Computed values

Compound	Symmetry	System	measured	Functional	Remark	Result
trigonal Se1 Te7 Zn8	P3m1	-1% (101̄0) biaxial strain	-	HSE06	-	lowest ω_opt(Γ) (< 0 if imaginary) 20.88 cm^-1
trigonal C1 Ge2 Si5	P3m1	-	-	r2SCAN	-	lowest ω_opt(Γ) (< 0 if imaginary) 78.04 cm^-1
tetragonal C1 Mn4 P1	I422	-	-	SevenNet-l3i5 (machine-learned potential)	-	lowest ω_opt(Γ) (< 0 if imaginary) -115.9 cm^-1
trigonal Cd3 S1 Se2	P3m1	-	-	r2SCAN	-	lowest ω_opt(Γ) (< 0 if imaginary) 22.15 cm^-1; average κ_L at 300 K 6.147 W/(m·K); lattice thermal conductivity perpendicular to the c axis at 300 K 6.741 W/(m·K); directionally averaged lattice thermal conductivity at 300 K without isotope scattering 6.285 W/(m·K)
orthorhombic Mo1 Ni1	Pmma	-	-	PBEsol	-	lowest ω_opt(Γ) (< 0 if imaginary) 72.67 cm^-1
Mg4Al3GaAs4O4	P1	-	-	r2SCAN	-	lowest ω_opt(Γ) (< 0 if imaginary) 79.86 cm^-1; mean clamped-ion dielectric constant 6.582; orientationally averaged refractive index in the long-wavelength limit 2.566
monoclinic Ga₂O₃	-	-2% (001) biaxial strain	unstrained Ga2O3 (C2/m): electronic permittivity 3.72 (square of refractive index), refractive index 1.92 (at 589 nm)	PBEsol	-	lowest ω_opt(Γ) (< 0 if imaginary) 105.3 cm^-1; mean clamped-ion dielectric constant 4.154; orientationally averaged refractive index in the long-wavelength limit 2.038
K2NiF4-type Ca₂SiO₄	I4/mmm	-1% (100) biaxial strain	-	HSE06	-	lowest ω_opt(Γ) (< 0 if imaginary) 201.7 cm^-1
orthorhombic B1 C1 Nb2	Amm2	using the V₂BC cell parameters	-	PBEsol	-	lowest ω_opt(Γ) (< 0 if imaginary) 288.4 cm^-1
hexagonal Ba3 La1	P6̄m2	using the Ba₃Sr cell parameters	-	SevenNet-0 (machine-learned potential)	-	lowest ω_opt(Γ) (< 0 if imaginary) 19.04 cm^-1
hexagonal Te1 Zn1	P6₄22	+0.75% uniaxial deformation along [0001]	-	PET-MAD-S 1.6 (machine-learned potential)	-	lowest ω_opt(Γ) (< 0 if imaginary) 53.70 cm^-1
rhombohedral Be3 S2 Se2 Zn1	R3m	-4.5% equibiaxial strain in (0001), other strain components zero	-	r2SCAN	-	lowest ω_opt(Γ) (< 0 if imaginary) 58.07 cm^-1; mean clamped-ion dielectric constant 5.624; orientationally averaged refractive index in the long-wavelength limit 2.372; optical anisotropy Δn (n_e − n_o) 0.055
trigonal N1 O1 Sb1 Th2	P3m1	-	-	SevenNet-0 (machine-learned potential)	-	lowest ω_opt(Γ) (< 0 if imaginary) 77.48 cm^-1
trigonal Al1 Co2 Si2	P3̄m1	-	-	PBEsol	-	lowest ω_opt(Γ) (< 0 if imaginary) 215.7 cm^-1
rhombohedral Al2 P2 Sr1	R3̄m	-	-	PBEsol+D3(BJ)	-	lowest ω_opt(Γ) (< 0 if imaginary) 116.9 cm^-1
tetragonal Ge1 O4 Ti1	I4̄m2	using the TiSnO₄ cell parameters	-	PBEsol	-	lowest ω_opt(Γ) (< 0 if imaginary) 138.1 cm^-1; mean clamped-ion dielectric constant 5.795; orientationally averaged refractive index in the long-wavelength limit 2.407; optical anisotropy Δn (n_e − n_o) 0.053
orthorhombic Ga2 Se2 Sr1 Te2	Cccm	-	-	r2SCAN	-	lowest ω_opt(Γ) (< 0 if imaginary) 35.22 cm^-1; mean clamped-ion dielectric constant 6.693; orientationally averaged refractive index in the long-wavelength limit 2.587
orthorhombic Ag1 Hf1 S4 Sc1	Imma	-	-	PBEsol	-	lowest ω_opt(Γ) (< 0 if imaginary) 51.71 cm^-1; average κ_L at 300 K 2.734 W/(m·K); directionally averaged lattice thermal conductivity at 300 K without isotope scattering 2.742 W/(m·K)
trigonal Pb2 Si3 Sn3	P3m1	+1% (101̄0) biaxial strain	-	optPBE-vdW	-	lowest ω_opt(Γ) (< 0 if imaginary) 28.80 cm^-1
rhombohedral Cd1 Mn2 O6 Sn1	R3	-	-	r2SCAN	-	lowest ω_opt(Γ) (< 0 if imaginary) 120.6 cm^-1
orthorhombic Ag3 P1 S4	Pmn2₁	-	-	HISS	-	lowest ω_opt(Γ) (< 0 if imaginary) 32.90 cm^-1
orthorhombic Ca1 Cu2 O4	Pmna	-	-	r2SCAN	-	lowest ω_opt(Γ) (< 0 if imaginary) 105.1 cm^-1; average κ_L at 300 K 9.183 W/(m·K); directionally averaged lattice thermal conductivity at 300 K without isotope scattering 9.282 W/(m·K)
tetragonal As2 Cd1 Pb1	P4̄m2	-	-	r2SCAN	metallic, and in good metals electrons carry most of the heat; the lattice part leaves out scattering by electrons, so may be too high	lowest ω_opt(Γ) (< 0 if imaginary) 37.14 cm^-1; average κ_L at 300 K 9.924 W/(m·K); lattice thermal conductivity perpendicular to the c axis at 300 K 10.26 W/(m·K); lattice contribution to the c-axis thermal conductivity at 300 K 9.246 W/(m·K); directionally averaged lattice thermal conductivity at 300 K without isotope scattering 10.07 W/(m·K)
Ni7Al	I4/mmm	-1.5% biaxial strain in the (100) plane	-	PET-OMat-S (machine-learned potential)	-	lowest ω_opt(Γ) (< 0 if imaginary) 149.2 cm^-1
FeSeS	Pmn21	-	-	SOGGA	-	lowest ω_opt(Γ) (< 0 if imaginary) 164.6 cm^-1
Fe3Cu	P63/mmc	-	-	PBEsol	-	lowest ω_opt(Γ) (< 0 if imaginary) 141.9 cm^-1
rhombohedral K4 S1 Se1	R3̄m	-	-	r2SCAN	-	lowest ω_opt(Γ) (< 0 if imaginary) 59.75 cm^-1; average κ_L at 300 K 2.397 W/(m·K); lattice thermal conductivity perpendicular to the c axis at 300 K 2.432 W/(m·K); lattice contribution to the c-axis thermal conductivity at 300 K 2.328 W/(m·K); directionally averaged lattice thermal conductivity at 300 K without isotope scattering 2.413 W/(m·K)
hexagonal Ga1 Li1 Pt1	P6₃/mmc	-	-	PBEsol	-	lowest ω_opt(Γ) (< 0 if imaginary) -63.48 cm^-1
tetragonal In1 Sr4 Zn1	P4/mmm	-	-	SevenNet-0 (machine-learned potential)	-	lowest ω_opt(Γ) (< 0 if imaginary) 19.26 cm^-1
orthorhombic Ag1 Co2 Zr2	Immm	-	-	EAM (force field)	doubtful: it relaxed to a cell whose proportions differ from the given one's by over 8%	lowest ω_opt(Γ) (< 0 if imaginary) 14.34 cm^-1
trigonal Ag1 Pd2 Sn2	P3̄m1	-	-	BEEF-vdW	-	lowest ω_opt(Γ) (< 0 if imaginary) 72.46 cm^-1
SBr	Aea2	at 2 GPa	-	rVV10	doubtful: it relaxed to a cell whose proportions differ from the given one's by over 8%	lowest ω_opt(Γ) (< 0 if imaginary) 38.57 cm^-1